DFT results

Nb3Se8W (Cm) / r2SCAN+rVV10 / exfoliation energy without dispersion correction 5.2 meV/Å^2
α-mercurous molybdate / r2SCAN+D4 / exfoliation energy without dispersion correction 24.4 meV/Å^2
stibioclaudetite (AsO3Sb) / r2SCAN+rVV10 / exfoliation energy without dispersion correction 8.3 meV/Å^2
1T-chromium diselenide / r2SCAN+rVV10 / exfoliation energy without dispersion correction 11.9 meV/Å^2
ZnC4H2O4·2H2O (P21/c) / r2SCAN+rVV10 / exfoliation energy without dispersion correction 28.2 meV/Å^2
InO3Ta (R-3) / r2SCAN+rVV10 / exfoliation energy without dispersion correction 4.9 meV/Å^2